At the r2SCAN+rVV10 level, CaAu₃Ni₂ (P6/mmm, #191) (remark: doubtful: the cells may be in different spin or electronic states, so their differences needn't come from the stated change) shows a DOS near EF (about ±0.2 eV) of 0.489 states/eV per atom.
According to HSE12s+SOC, YCuGa (C2/m, #12) (cell parameters taken from YAgGa) has a DOS near EF (about ±0.2 eV) of 0.468 states/eV per atom.
At the PBEsol level, TiRhPtCu (Pmmm, #47) (under 1.5 GPa) shows a DOS near EF (about ±0.2 eV) of 0.210 states/eV per atom and a Fermi velocity averaged over the Fermi surface of 4.048 10⁵ m/s.
According to r2SCAN+D3(BJ)-ATM, Pt2PdSe6 (P-31m) (+0.75% shear strain between [11-20] and [1-100]) has a DOS near EF (about ±0.2 eV) of 0.237 states/eV per atom, an energy difference ΔE with respect to the unstrained lattice of 0.203 meV per atom and a shear stress component of 0.421 GPa.
According to PBEsol+SOC, La4AsP2Se (P2/m) has a DOS near EF (about ±0.2 eV) of 0.289 states/eV per atom.
At the vdW-DF3-opt2 level, Sr2Os4GeP3 (Amm2) shows a DOS near EF (about ±0.2 eV) of 0.387 states/eV per atom.
At the HSE06 level, B2 ruthenium aluminide shows a DOS near EF (about ±0.2 eV) of 0.510 states/eV per atom and a Fermi velocity averaged over the Fermi surface of 9.056 10⁵ m/s.
At the HISS level, 1T-silicon ditelluride (remark: doubtful: the k-mesh, or the interpolation on it, may be too coarse) shows a DOS near EF (about ±0.2 eV) of 0.269 states/eV per atom and a Fermi velocity averaged over the Fermi surface of 5.494 10⁵ m/s.
According to r²SCAN, NbCo₃Al₂ (P4/mmm, #123) has a DOS near EF (about ±0.2 eV) of 0.467 states/eV per atom, a Hill shear modulus of 119.8 GPa, a Young's modulus E in the Hill approximation of 301.4 GPa, an elastic stiffness constant C11 of 352.1 GPa, an elastic stiffness constant C12 of 128.0 GPa and an elastic stiffness constant C13 of 140.5 GPa.
At the vdW-DF level, IrRu7 (Fm-3m) (+2.25% shear strain between [110] and [001]) shows a DOS near EF (about ±0.2 eV) of 1.025 states/eV per atom.
At the r2SCAN+rVV10 level, GeSiC₃ (R3m, #160) shows a DOS near EF (about ±0.2 eV) of 0.118 states/eV per atom.
According to r2SCAN+SOC, Sc₄SnTe₃ (Pm3̄m, #221) has a DOS near EF (about ±0.2 eV) of 0.468 states/eV per atom.
According to rSCAN, MnRh₂Ga (Fm3̄m, #225) has a DOS near EF (about ±0.2 eV) of 0.601 states/eV per atom, a Fermi velocity averaged over the Fermi surface of 2.984 10⁵ m/s, a DOS spin polarization near EF of 65.70 % and a maximum site-projected spin moment of 3.684 Bohr magnetons.
At the rev-vdW-DF2 level, lead(IV) oxide (Fm3̄m, #225) shows a DOS near EF (about ±0.2 eV) of 0.327 states/eV per atom and a Fermi velocity averaged over the Fermi surface of 2.051 10⁵ m/s.
At the rMS-RPBEl level, BaZnSi (P63/mmc) shows a DOS near EF (about ±0.2 eV) of 0.257 states/eV per atom.
At the LDA level, ZrTi₃Co₂Si₂ (Pm, #6) (cell parameters taken from ZrTi₃Co₂Ge₂) shows a DOS near EF (about ±0.2 eV) of 1.029 states/eV per atom.
At the LDA level, W2Ru5Ni (Amm2) shows a DOS near EF (about ±0.2 eV) of 0.691 states/eV per atom.
At the HSE06 level, Hf₃V₂C₃N₂ (I4/mmm, #139) shows a DOS near EF (about ±0.2 eV) of 0.342 states/eV per atom.
According to rMS-RPBEl, Ti4MoSi3 (Cmmm) has a DOS near EF (about ±0.2 eV) of 0.843 states/eV per atom.
At the HISS+SOC level, CrV₃ (P4/nmm, #129) shows a DOS near EF (about ±0.2 eV) of 0.885 states/eV per atom.
At the LDA level, Cu₃Bi (I4/mmm, #139) shows a DOS near EF (about ±0.2 eV) of 0.325 states/eV per atom and a Fermi velocity averaged over the Fermi surface of 9.125 10⁵ m/s.
At the PBEsol level, SrCa₃Cu₄ (P3m1, #156) ([11̄00] axis strained uniaxially by -1%) shows a DOS near EF (about ±0.2 eV) of 0.547 states/eV per atom, an energy difference ΔE with respect to the unstrained lattice of 0.494 meV per atom and an applied uniaxial stress (σ > 0 for tension) of -0.576 GPa.
At the LDA level, Sc₂FeAl₄Ga₂ (I4/mmm, #139) (cell parameters taken from Sc₂FeAl₄Si₂) shows a DOS near EF (about ±0.2 eV) of 0.477 states/eV per atom.
At the PBEsol level, cerium monosilicide (Pnma, #62) ([010] axis strained uniaxially by -1.6%) shows a DOS near EF (about ±0.2 eV) of 3.084 states/eV per atom, a DOS spin polarization near EF of 42.07 %, a maximum site-projected spin moment of 0.394 Bohr magnetons, an energy difference ΔE with respect to the unstrained lattice of 1.524 meV per atom and an applied uniaxial stress (σ > 0 for tension) of -1.507 GPa.
At the PBEsol+SOC level, CaMgCo₂Si₂ (P3̄m1, #164) shows a DOS near EF (about ±0.2 eV) of 0.622 states/eV per atom, a maximum site-projected spin moment of 0.282 Bohr magnetons and a maximum magnitude of the site-projected orbital moment of 0.007 Bohr magnetons.
At the HSE06 level, LiNi₂Al (P4/mmm, #123) (cell parameters taken from MgNi₂Al) shows a DOS near EF (about ±0.2 eV) of 0.341 states/eV per atom and a Fermi velocity averaged over the Fermi surface of 6.384 10⁵ m/s.
According to SCAN, ReFe₂Al (F4̄3m, #216) (remark: doubtful) has a DOS near EF (about ±0.2 eV) of 0.991 states/eV per atom, a Fermi velocity averaged over the Fermi surface of 2.463 10⁵ m/s, a DOS spin polarization near EF of 21.03 % and a maximum site-projected spin moment of 2.283 Bohr magnetons.
According to r²SCAN, ScAuSn (P6̄m2, #187) has a DOS near EF (about ±0.2 eV) of 0.468 states/eV per atom, a Fermi velocity averaged over the Fermi surface of 5.376 10⁵ m/s and an energy difference ΔE with respect to the P6̄2m phase of 6.99 meV per atom.
According to OFR2, Ir₅Ni₄ (I4/mmm, #139) (cell parameters taken from Co₅Ni₄) has a DOS near EF (about ±0.2 eV) of 1.369 states/eV per atom.
According to r²SCAN, NbRh₄Al (F4̄3m, #216) has a DOS near EF (about ±0.2 eV) of 0.807 states/eV per atom, a Hill shear modulus of 74.80 GPa, a Young's modulus E in the Hill approximation of 202.6 GPa, an elastic stiffness constant C11 of 318.2 GPa, an elastic stiffness constant C12 of 188.0 GPa and an elastic stiffness constant C44 of 82.07 GPa.
At the N12 level, Ta₉Ir (C2/m, #12) shows a DOS near EF (about ±0.2 eV) of 0.912 states/eV per atom.
According to vdW-DF-cx, Sc₂LiCu₂ (I4/mmm, #139) has a DOS near EF (about ±0.2 eV) of 0.501 states/eV per atom.